* bare Co(0001), reaction MoCl5 → MoCl4* + Cl* at a full inhibitor layer of acetylacetone (enol) (bound by Hacac → C5H7O2* + ½ H2; 2.7 per nm²), less one molecule per cell,, 1.47 nm² cell: r²SCAN+rVV10 Bader atomic charge of the Co atom taking part in the reaction, at the transition state 0.15 e, Bader atomic charge of the Mo atom taking part in the reaction, at the transition state 1.35 e, Bader atomic charge of the Cl atom taking part in the reaction, at the transition state -0.60 e
* wurtzite CoO(0001) with 5.7 bridging OH per nm² (a model of cobalt's native oxide), reaction Mo(NMe2)4 → Mo(NMe2)3* + NMe2* (with further changes of bonds; Mo(NMe2)4 = tetrakis(dimethylamido)molybdenum), 1.40 nm² cell: r²SCAN+rVV10 Bader atomic charge of the Co atom taking part in the reaction, at the transition state 1.22 e, Bader atomic charge of the O atom taking part in the reaction, at the transition state -1.26 e, Bader atomic charge of the Mo atom taking part in the reaction, at the transition state 2.28 e, Bader atomic charge of the N atom taking part in the reaction, at the transition state -1.18 e
* bare Ru(0001), reaction CoCp(CO)2 → Co(C5H5)(CO)* + CO* (CoCp(CO)2 = dicarbonyl(cyclopentadienyl)cobalt) at a full inhibitor layer of acetylacetone (enol) (bound by Hacac → C5H7O2* + ½ H2; 2.5 per nm²), 1.57 nm² cell: r²SCAN+rVV10 (remark: the inhibitors move aside, over an unknown barrier) Bader atomic charge of the Co atom taking part in the reaction, at the transition state 0.68 e, Bader atomic charge of the C atom taking part in the reaction, at the transition state 0.67 e